Simulation summary

Within r²SCAN on r²SCAN+rVV10 geometries, reacted SiMe2Cl2 (split into C2H6ClSi (on O) and Cl (on Al)) on bare α-Al2O3(0001) (coverage 0.73 per nm²) (remark: other products may be lower) is found to have an adsorption-induced vacuum level shift ΔE_vac (relative to the surface without adsorbate) of 0.66 eV. Within r²SCAN on r²SCAN+rVV10 geometries, reacted GeCl4 (split into Cl3Ge (on O and Zr) and Cl (on Zr)) on clean monoclinic ZrO2(-111) surface (adsorption density 0.75 nm⁻²) (remark: other products may be lower) is found to have an adsorption-induced vacuum level shift ΔE_vac (relative to the surface without adsorbate) of 0.07 eV. Within r²SCAN on r²SCAN+rVV10 geometries, the adsorbed product of the step O-H* + InMe2(dmp) → O-InMe(dmp)* + CH4 (dmp = 3-dimethylaminopropyl) on hydroxylated wurtzite ZnO(0001) (5.6 bridging OH/nm²) (adsorption density 0.92 nm⁻²) (remark: the slab has an unscreened polarization field; the product may have lower forms) is found to have an adsorption-induced vacuum level shift ΔE_vac (relative to the surface without adsorbate) of 0.69 eV. Within r²SCAN on r²SCAN+rVV10 geometries, intact adsorbed AlCl3 on Si0.5Ge0.5(100) with Si–OH and Ge–H on every dimer, alternating sides along the dimer row (adsorption density 0.82 nm⁻²) (remark: one random arrangement of the alloy) is found to have an adsorption-induced vacuum level shift ΔE_vac (relative to the surface without adsorbate) of 0.91 eV. The adsorbed product of the step O-VCl3* + NH3 → O-VCl2(NH2)* + HCl (earlier: VCl4 binds at O-H and loses Cl as HCl) on α-cristobalite SiO2(101) slab with single (Q3) silanols at a coverage of 4.9 nm⁻² (adsorption density 0.61 nm⁻²) was studied in r²SCAN on r²SCAN+rVV10 geometries (remark: the product may have lower forms), where its adsorption-induced vacuum level shift ΔE_vac (relative to the surface without adsorbate) equals -0.02 eV.